{"compound": "rhombohedral Al5Mo", "space_group": "R-3c", "system": "Cu on the Mo site (CuMo), 1 out of 8", "method": "DFT-r2SCAN", "density of states within about 0.4 eV of the Fermi level [states/eV per atom]": 0.290}
{"compound": "rhombohedral Ag6Au8Pt", "space_group": "R-3", "method": "DFT-r2SCAN", "lattice constant a [Å]": 7.238, "lattice constant c [Å]": 17.52}
{"compound": "trigonal HgLiCsF6", "space_group": "P312", "system": "neutral Li self-interstitial (Li(i)), 27-atom supercell", "method": "DFT-r2SCAN", "remark": "doubtful: the cells may differ in a second way, such as a distortion that only some of them made, so their differences needn't come from the stated change", "density of states within about 0.4 eV of the Fermi level [states/eV per atom]": 0.424}
{"compound": "trigonal Bi2La3Se(10-10) surface", "space_group": "P-3m1", "system": "11.7 Å thick layer", "method": "DFT-PBEsol", "density of states within about 0.2 eV of the Fermi level [states/eV per atom]": 0.733}